Computed values

With DFT (r2SCAN), we obtain for MnTl2Cl2Br4(101) (space group I4/mmm) (5.7 Å thick layer) a surface energy of 0.08 J m-2.

With BEEF-vdW, we obtain for HgZn3Cu2B2Se8 (space group C2) (remark: doubtful: it includes the strain energy of another functional's geometry) a formation energy of -0.29 eV/atom.

With DFT (r2SCAN), we obtain for a neutral carbon interstitial in Al2NbHf3C2 (space group P3m1) (32-site supercell, all Δμ = 0 relative to the elemental phases) a defect formation energy of 1.11 eV.

With r2SCAN+rVV10, we obtain for the neutral nickel vacancy (site 3 of 5) in Ni14MnAs (space group P4/mmm) (calculated in a cell of 32 atoms) a DOS within ~0.4 eV of EF of 0.970 states/eV per atom, a degree of spin polarisation around EF of -63.50 %, a total spin magnetic moment of the cell of 24.55 μ_B and a largest atomic spin magnetic moment of 3.646 μ_B.

With rVV10, we obtain for a substitutional mercury impurity at the silver site in silver chromium thiophosphate (AgCrP2S6) (space group P2/c) (1 out of 4) (remark: not the ground state) a total spin magnetic moment of the cell of 11 μ_B and a largest atomic spin magnetic moment of 2.623 μ_B.

Calculations on neutral indium on the magnesium site in BiInMg (space group F-43m) (calculated in a cell of 24 atoms) with hybrid DFT (HSE06) yield a calculated E_LUMO − E_HOMO of 0.000 eV.

With SevenNet-l3i5 (machine-learned potential), we obtain for Nb3Sr4SbO14 (space group Cm) (remark: doubtful: the cell and its end members may not have kept one structure) a mixing energy relative to Sr2Nb2O7 and Sr2Sb2O7 in the Cmc21 structure of -5.233 meV/atom.

With hybrid DFT (HSE06), we obtain for Ge5SSe3Te(11-20) (space group R3m) (7.9 Å thick layer) a calculated Eg^dir of 1.430 eV.

Calculations on Pd3Te2 (space group R32) with AM05 yield a DOS within ~0.4 eV of EF of 0.386 states/eV per atom.

With HSE12s+SOC, we obtain for Zn2RhTi3(110) (space group P4mm) (8.8 Å thick layer) a DOS within ~0.2 eV of EF of 0.639 states/eV per atom.

Calculations on a neutral hafnium interstitial in NbHf2S3Te3 (space group P3m1) (calculated in a cell of 36 atoms) with v2-sregTM yield a DOS within ~0.4 eV of EF of 0.333 states/eV per atom.

Calculations on the neutral hydrogen vacancy (site 2 of 2) in PdCs2H4 (space group P42/mnm) (calculated in a cell of 28 atoms) with DFT (r2SCAN) yield a total spin magnetic moment of the cell of 1 μ_B and a largest atomic spin magnetic moment of 0.320 μ_B.